{"compound": "non-crystalline In–Ga–Zn oxide with [In]:[Ga]:[Zn] = 4:2:3", "system": "O atom (bonded to 2 In, 1 Ga and 1 Zn; 3.99 Å from the defect) at interstitial H (charge +1; as a hydroxyl; nearest metals Zn at 2.5 Å, In at 2.6 Å, Ga at 2.6 Å, In at 3.3 Å and Ga at 3.4 Å)", "method": "HSE06 on r2SCAN geometries", "remark": "such values missed their lab check; a learned potential made the glass; includes a lasting rearrangement of the glass", "NQCC C_Q for ¹⁷O [MHz]": 2.90}
{"compound": "InGaZnO₄ in the amorphous phase", "system": "O atom (bonded to 1 In, 1 Ga and 2 Zn; 3.14 Å from the defect) at an O vacancy (charge +2; the missing O was bonded to 1 In and 3 Zn; nearest metals Zn at 2.0 Å, Zn at 2.1 Å, In at 2.3 Å, Zn at 2.6 Å and In at 3.2 Å)", "method": "r2SCAN", "remark": "such values missed their lab check; a learned potential made the glass", "NQCC C_Q for ¹⁷O [MHz]": -2.22, "electric field gradient asymmetry parameter": 0.39}
{"compound": "amorphous Ga-Zn oxide (Ga:Zn = 1:5)", "system": "O atom (bonded to 4 Zn; 4.00 Å from the defect) at an O vacancy holding two H (charge +2; as one H on metal and a hydroxyl; the missing O was bonded to 4 Zn; nearest metals Zn at 2.1 Å, Zn at 2.2 Å, Zn at 2.3 Å, Zn at 2.8 Å and Zn at 3.7 Å)", "method": "LAK on r2SCAN geometries", "remark": "such values missed their lab check; a learned potential made the glass", "NQCC C_Q for ¹⁷O [MHz]": 1.24}
{"compound": "amorphous gallium-zinc oxide (1:2 Ga:Zn)", "system": "O atom (bonded to 2 Ga and 2 Zn; 2.93 Å from the defect) at an O vacancy holding one H (charge +1; as H on metal; the missing O was bonded to 2 Ga and 2 Zn; nearest metals Ga at 1.7 Å, Zn at 2.5 Å, Zn at 2.7 Å, Zn at 3.4 Å and Ga at 3.6 Å)", "method": "r2SCAN", "remark": "such values missed their lab check; a learned potential made the glass; includes a lasting rearrangement of the glass", "NQCC C_Q for ¹⁷O [MHz]": 2.72, "electric field gradient asymmetry parameter": 0.85}
{"compound": "non-crystalline In–Ga–Zn oxide with [In]:[Ga]:[Zn] = 5:1:3", "system": "O atom (bonded to 1 In, 1 Ga and 2 Zn; 2.97 Å from the defect) at an O vacancy (charge +2; the missing O was bonded to 1 Ga and 2 Zn; nearest metals Zn at 2.4 Å, Ga at 2.5 Å, Zn at 2.7 Å, Zn at 3.0 Å and Zn at 3.4 Å)", "method": "LAK on r2SCAN geometries", "remark": "such values missed their lab check; a learned potential made the glass; includes a lasting rearrangement of the glass", "NQCC C_Q for ¹⁷O [MHz]": -1.89}
{"compound": "non-crystalline In–Ga–Zn oxide with [In]:[Ga]:[Zn] = 2:1:1", "system": "O atom (bonded to 2 In, 1 Ga and 1 Zn; 2.71 Å from the defect) at an O vacancy (charge +2; the missing O was bonded to 3 In; nearest metals In at 2.2 Å, In at 2.5 Å, Ga at 2.7 Å, Zn at 2.7 Å and Zn at 2.8 Å)", "method": "LAK on r2SCAN geometries", "remark": "such values missed their lab check; a learned potential made the glass; includes a lasting rearrangement of the glass", "NQCC C_Q for ¹⁷O [MHz]": 2.07}
{"compound": "non-crystalline In–Ga–Zn oxide with [In]:[Ga]:[Zn] = 10:1:1", "system": "O atom (bonded to 3 In and 1 Ga; 3.24 Å from the defect) at interstitial H (charge -1; as H on metal; nearest metals In at 2.0 Å, In at 2.0 Å, In at 2.5 Å, In at 3.0 Å and Zn at 3.1 Å)", "method": "LAK on r2SCAN geometries", "remark": "such values missed their lab check; a learned potential made the glass; usually not the lowest form at this charge", "NQCC C_Q for ¹⁷O [MHz]": 1.94}
{"compound": "non-crystalline In–Ga–Zn oxide with [In]:[Ga]:[Zn] = 3:1:1", "system": "O atom (bonded to 2 Ga and 1 Zn; 3.61 Å from the defect) at an O vacancy (charge 0; the missing O was bonded to 2 In and 2 Zn; nearest metals In at 1.7 Å, Zn at 2.1 Å, In at 2.2 Å, Zn at 2.6 Å and Ga at 3.2 Å)", "method": "r2SCAN", "remark": "such values missed their lab check; a learned potential made the glass", "NQCC C_Q for ¹⁷O [MHz]": 4.96, "electric field gradient asymmetry parameter": 0.14}
{"compound": "amorphous gallium-zinc oxide (1:1 Ga:Zn)", "system": "O atom (bonded to 3 Ga; 3.85 Å from the defect) at interstitial H (charge -1; as H on metal; nearest metals Ga at 1.6 Å, Ga at 2.2 Å, Ga at 3.0 Å, Zn at 3.1 Å and Zn at 3.3 Å)", "method": "LAK on r2SCAN geometries", "remark": "such values missed their lab check; a learned potential made the glass; usually not the lowest form at this charge", "NQCC C_Q for ¹⁷O [MHz]": 5.65}
{"compound": "non-crystalline In–Ga–Zn oxide with [In]:[Ga]:[Zn] = 4:1:1", "system": "O atom (neighbours In at 2.08 Å (which has 5 O), In at 2.10 Å (5 O), In at 2.13 Å (6 O); 2.52 Å from the defect) at an O vacancy holding one H (charge +1; as H on metal; the missing O was bonded to 3 In and 1 Zn; nearest metals In at 2.0 Å, In at 2.2 Å, Zn at 2.3 Å, In at 2.4 Å and Zn at 3.2 Å)", "method": "HSE06 on r2SCAN geometries", "remark": "such values missed their lab check; a learned potential made the glass", "NQCC C_Q for ¹⁷O [MHz]": 2.89, "electric field gradient asymmetry parameter": 0.60}
{"compound": "amorphous In-Ga-Zn oxide (In:Ga:Zn = 1:3:2)", "system": "O atom (bonded to 2 Ga and 1 Zn at 1.86 to 1.98 Å) (the lower in coupling of 2 such), defect-free, quenched sample 4", "method": "HSE06 on r2SCAN geometries", "remark": "such values missed their lab check; a learned potential made the glass", "NQCC C_Q for ¹⁷O [MHz]": 3.80}
{"compound": "Ga₂O₃ in the amorphous phase", "system": "O atom (neighbours Ga at 1.76 Å (which has 4 O), Ga at 1.81 Å (4 O); 2.56 Å from the defect) at an O vacancy holding one H (charge -1; as H on metal; the missing O was bonded to 3 Ga; nearest metals Ga at 1.5 Å, Ga at 1.7 Å, Ga at 2.2 Å, Ga at 2.9 Å and Ga at 3.4 Å)", "method": "LAK on r2SCAN geometries", "remark": "such values missed their lab check; a learned potential made the glass; metals trap two of the electrons, and in HSE06 such forms are almost never as stable as charge +1; includes a lasting rearrangement of the glass", "NQCC C_Q for ¹⁷O [MHz]": -5.09, "electric field gradient asymmetry parameter": 0.72}
{"compound": "amorphous indium-gallium oxide (3:1 In:Ga)", "system": "O atom (bonded to 4 In; 2.92 Å from the defect) at an O vacancy holding two H (charge 0; as two H on metals; the missing O was bonded to 1 In and 2 Ga; nearest metals Ga at 1.8 Å, In at 2.2 Å, Ga at 2.5 Å, Ga at 2.9 Å and Ga at 3.5 Å)", "method": "r2SCAN", "remark": "such values missed their lab check; a learned potential made the glass; the sign means little, as η is near 1", "NQCC C_Q for ¹⁷O [MHz]": 2.71, "electric field gradient asymmetry parameter": 0.94}
{"compound": "non-crystalline In–Ga–Zn oxide with [In]:[Ga]:[Zn] = 1:1:4", "system": "O atom (bonded to 1 Ga and 2 Zn; to 1 Ga and 3 Zn without the defect; 3.91 Å from the defect) at an O vacancy (charge 0; the missing O was bonded to 2 In and 2 Zn; nearest metals In at 1.8 Å, In at 2.2 Å, Zn at 2.4 Å, Zn at 3.0 Å and Zn at 3.4 Å)", "method": "r2SCAN", "remark": "such values missed their lab check; a learned potential made the glass; it may ionize in a larger cell", "NQCC C_Q for ¹⁷O [MHz]": -4.07, "electric field gradient asymmetry parameter": 0.75}
{"compound": "non-crystalline In–Ga–Zn oxide with [In]:[Ga]:[Zn] = 1:1:2", "system": "O atom (bonded to 1 In, 1 Ga and 1 Zn; 3.13 Å from the defect) at an O vacancy (charge 0; the missing O was bonded to 1 Ga and 2 Zn; nearest metals Ga at 1.5 Å, Zn at 1.6 Å, Zn at 1.7 Å, Zn at 3.2 Å and Ga at 3.3 Å)", "method": "HSE06 on r2SCAN geometries", "remark": "such values missed their lab check; a learned potential made the glass", "NQCC C_Q for ¹⁷O [MHz]": 5.92}
{"compound": "amorphous In-Ga-Zn oxide (In:Ga:Zn = 1:2:1)", "system": "O atom (bonded to 1 In, 2 Ga and 1 Zn; 3.30 Å from the defect) at interstitial H (charge -1; as a hydroxyl; nearest metals Ga at 2.5 Å, Ga at 2.6 Å, Ga at 2.9 Å, Ga at 3.0 Å and Zn at 3.2 Å)", "method": "r2SCAN", "remark": "such values missed their lab check; a learned potential made the glass; metals trap two of the electrons, and in HSE06 such forms are almost never as stable as charge +1", "NQCC C_Q for ¹⁷O [MHz]": 3.04, "electric field gradient asymmetry parameter": 0.85}
{"compound": "non-crystalline In–Ga–Zn oxide with [In]:[Ga]:[Zn] = 3:1:2", "system": "O atom (bonded to 3 In at 1.99 to 2.19 Å), quenched, defect-free, sample ID 4", "method": "r2SCAN", "remark": "such values missed their lab check; a learned potential made the glass", "NQCC C_Q for ¹⁷O [MHz]": -5.13, "electric field gradient asymmetry parameter": 0.88}
{"compound": "non-crystalline In–Ga–Zn oxide with [In]:[Ga]:[Zn] = 5:1:6", "system": "O atom (bonded to 2 In and 2 Zn; 3.70 Å from the defect) at interstitial H (charge +1; as a hydroxyl; nearest metals In at 2.6 Å, In at 2.6 Å, In at 2.7 Å, In at 2.8 Å and Zn at 3.5 Å)", "method": "HSE06 on r2SCAN geometries", "remark": "such values missed their lab check; a learned potential made the glass; includes a lasting rearrangement of the glass", "NQCC C_Q for ¹⁷O [MHz]": -1.98}